monoclinic ZrNbTe4 (space group C2/m, #12) by r2SCAN -> K0 21 GPa
trigonal LiTi2Ir3 (space group P-3m1, #164) by r2SCAN -> K0 223 GPa
orthorhombic SrPd2Tl2 (space group Pnma, #62) by r2SCAN -> K0 63 GPa
orthorhombic UHf2N4 (space group Cmcm, #63) by r2SCAN -> K0 229 GPa
tetragonal Hf4Se (space group I-42d, #122) by r2SCAN -> K0 121 GPa
Pt2HfSi (space group Cmcm) by r2SCAN -> K0 223 GPa
orthorhombic MgB2C2 (space group Pnnm, #58) by r2SCAN+rVV10 -> K0 148 GPa
CaBi2Ta2O9 (space group Cmc21) by r2SCAN+rVV10 -> K0 88 GPa
orthorhombic HgIBr (space group Cmc21, #36) by r2SCAN+rVV10 -> K0 12 GPa
cubic Li15Pb4 (space group I-43d, #220) by r2SCAN -> K0 23 GPa
tetragonal Ba4In2Te2Se5 (space group P4/mbm, #127) by r2SCAN -> K0 31 GPa
HfZr2N2 (space group P-3m1) by r2SCAN -> K0 197 GPa
NaTl-type LiGa by r2SCAN -> K0 51 GPa
orthorhombic Cd2SnO4 (space group Pbam, #55) by r2SCAN+rVV10 -> K0 161 GPa
cubic Rb2KFeF6 by r2SCAN+U -> K0 42 GPa
hexagonal AlHf4N3 (space group P63/mmc, #194) by r2SCAN+rVV10 -> K0 209 GPa
orthorhombic LuPdGa2 (space group Cmcm, #63) by PBEsol -> K0 115 GPa
tetragonal Cu15Al4Sn (space group P4/mmm, #123) by r2SCAN -> K0 146 GPa
tetragonal Hf2Ti3Si4 (space group P41212, #92) by r2SCAN -> K0 158 GPa
orthorhombic Ni2GaO2(BO3) (space group Pbam, #55) by r2SCAN+U -> K0 198 GPa
orthorhombic LaAuAl (space group Pnma, #62) by r2SCAN -> K0 67 GPa
tetragonal MnFe2Co3 (space group P4/mmm, #123) by r2SCAN -> K0 206 GPa
trigonal Ba2La3Ti3NbO15 (space group P3c1, #158) by r2SCAN -> K0 133 GPa
CuGe12Si16As3 (space group P1) by r2SCAN -> K0 83 GPa